the reaction Sc(Me-amd)Cp2* → Sc(CH3NC(CH3)NCH2)Cp2* + H* on Al/Sc-terminated Al3Sc(111) precovered with 2.5 CH3CH(CH2)CH3 per nm², 2.03 nm² cell, Me-amd: N,N'-dimethylacetamidinate by RPBE//rev-vdW-DF2 (remark: the reactant is unbound in this method, so this means little) → activation barrier relative to the adsorbed reactant 1.46 eV
3C-SiC [F-43m], Sn on C's site, charge +2, 2 unpaired electrons, no free-carrier scattering, 1e20 defects/cm³, 300 K, relaxation-time approximation by PBEsol (partly with r2SCAN force constants) + T-matrix and Boltzmann transport (remark: the same calculation in r2SCAN missed its lab check on dopants that give free carriers; the defect's scattering is probably a little low; leaves out scattering by the defect's spin or reorientation; may not be converged in the phonon mesh; rough, as its electronic state depends on the k-points) → phonon frequency at 50% cumulative lattice thermal conductivity 2.0 THz, phonon mean free path Λ corresponding to a normalized cumulative thermal conductivity of 50% 670 nm
low quartz (SiO₂), (Hᵢ–Ga_Si) defect complex, lowest-energy structure taken separately for each charge by DD-r2SCAN (remark: not checked against measurements) → V_rel (q = 0) 11.1 Å³, biaxial strain coefficient of the formation energy, (001) plane, tensile strain positive, charge state q = 0 -56 meV/%, dE_f/dε for uniaxial stress ∥ [100] (ε > 0 in tension, q = 0, min. over orientations) -44 meV/%, strain derivative of the defect formation energy for uniaxial stress along [100] (tensile strain positive), charge state 0, maximum over defect orientations -1 meV/%
adsorbed Na monomer on ML 1T-HfS₂ by r2SCAN+rVV10 (remark: this method missed its lab check on barriers; may depend on the cell and k-mesh) → lowest-barrier direction's hop activation energy 0.139 eV
(100) face of bare copper, ordered monolayer of the amine C6H7N (R-NH2 → RNH2*, R = phenyl), Γ = 5.26 molecules nm⁻², 2/cell by BEEF-vdW on rev-vdW-DF2 geometries (remark: this kind of calculation missed its lab check; such changes were mostly too negative; not every molecule is bonded to the surface) → coating-induced work function change -1.49 eV
interstitial O in amorphous In-Ga-O with an In/Ga atomic ratio of 2/1, at a site where it rests at charge 0 as a peroxide ion, with O bonded to Ga at 2.14 Å, In at 2.24 Å, In at 2.44 Å, and O bonded to Ga at 2.05 Å, In at 2.23 Å, In at 2.40 Å, In at 2.63 Å by HISS (remark: a learned potential made the glass; not checked against measurements, and a related check on crystals missed; one site in one model) → (2-/0) defect level above the top of the valence band 1.59 eV
*AlH(CH₃)₂ + *NiCl₂ → *AlH(CH₃)₂Cl + *NiCl on Al-terminated NiAl(100) by harmonic transition-state theory on rev-vdW-DF2 (remark: this method missed its lab check on barriers; a bond is so stretched that an adsorbate may be little more than its pieces) → base-10 logarithm of the per-site reverse rate constant in s⁻¹ at 300 °C and unit coverages 9.9
amorphous Co20Si80, melt-quenched, begun with parallel moments by r2SCAN on PBEsol geometries (remark: not fully relaxed; this functional tends to overestimate metals' moments; a learned potential made the glass) → electronic DOS N(εF) per atom 0.31 states/(eV atom)
the reaction MoF5(g) + H2(g) + NH3(g) → MoN(s) + 5 HF(g) by optB88-vdW//rev-vdW-DF2 (remark: this method missed its lab check, putting depositions too far uphill) → electronic reaction energy ΔEr 0.66 eV, reaction Gibbs energy at 200 °C with all gaseous species at partial pressures of 1 bar -0.40 eV, reaction Gibbs energy at 300 °C with all gaseous species at partial pressures of 1 bar -0.62 eV, reaction Gibbs energy at 400 °C with all gaseous species at partial pressures of 1 bar -0.85 eV
HfSSe stacked AbC AcB on a ZrS₂ layer, its S side down and Se side up (S-Hf-Se), stacking listed bottom to top, anions in uppercase, layers strained to a common in-plane lattice constant by rev-vdW-DF2 (remark: not checked against measurements) → VBM energy with the top-side vacuum level set to zero -5.896 eV, conduction band minimum relative to the top vacuum level -5.436 eV
MgO, (Sc_Mg–Sc_Mg) defect complex, charge 0, spin 1, about D2h symmetry, nucleus: Sc with 6 O at 2.17 to 2.25 Å, part of the defect and with the most spin, mean of 2 alike by DD-PBE0 on HSE06 geometries (remark: not checked against measurements; the sign means little, as η is near 1) → eQV_zz/h at the ⁴⁵Sc nucleus 4.74 MHz
interstitial O in amorphous In-Zn-O with an In/Zn atomic ratio of 5/1, site whose relaxed q = 0 state is a peroxy group, bonds in Å: first O to Zn 1.95 and In 2.36, second O to Zn 2.12 and In 2.15 by DD-PBE0 (remark: a learned potential made the glass; not checked against measurements, and a related check on crystals missed; one site in one model; includes a lasting rearrangement of the glass) → (2-/0) defect level below the bottom of the conduction band 0.72 eV